We ran HSE06 on the (11-20) surface of rubidium potassium phosphide RbK₅P₂ (P3m1) (slab thickness = 14.1 Å) and found that its nearest-neighbor distance averaged over all atoms is 3.290 Å, its film thickness measured between the outermost atomic centers is 14.22 Å and its shortest interatomic distance d_min is 3.140 Å.
We ran PBEsol on the (100) surface of CoCu intermetallic (P4/nmm) (slab thickness = 3.6 Å) and found that its nearest-neighbor distance averaged over all atoms is 2.357 Å, its film thickness measured between the outermost atomic centers is 2.163 Å and its shortest interatomic distance d_min is 2.280 Å.
When the (001) surface of cadmium sulfide (P4₂/mnm) (slab thickness = 10.4 Å) is calculated with HSE06, the nearest-neighbor distance averaged over all atoms is 2.476 Å, the film thickness measured between the outermost atomic centers is 8.629 Å and the shortest interatomic distance d_min is 2.441 Å.
When the (010) surface of TaRhGe (Pnma) (7.7 Å film) is calculated with r2SCAN, the nearest-neighbor distance averaged over all atoms is 2.503 Å, the film thickness measured between the outermost atomic centers is 6.473 Å and the shortest interatomic distance d_min is 2.384 Å.
When the (0001) surface of Ba3MnN3 (P63/m) (10.9 Å film) is calculated with r2SCAN, the nearest-neighbor distance averaged over all atoms is 2.149 Å, the film thickness measured between the outermost atomic centers is 8.277 Å and the shortest interatomic distance d_min is 1.664 Å.
We ran r2SCAN on the (10-10) surface of HfN (P63/mmc) (8.1 Å film) and found that its nearest-neighbor distance averaged over all atoms is 2.206 Å, its film thickness measured between the outermost atomic centers is 6.790 Å and its shortest interatomic distance d_min is 2.170 Å.
When the (001) surface of yttrium iridium oxide YIrO₄ (P2₁/c) (slab thickness = 10.8 Å) is calculated with r2SCAN, the nearest-neighbor distance averaged over all atoms is 1.976 Å, the film thickness measured between the outermost atomic centers is 9.953 Å and the shortest interatomic distance d_min is 1.838 Å.
When the (11-20) surface of rhombohedral KO3I (R3m) (6.2 Å film) is calculated with r2SCAN, the nearest-neighbor distance averaged over all atoms is 1.987 Å, the film thickness measured between the outermost atomic centers is 4.938 Å and the shortest interatomic distance d_min is 1.798 Å.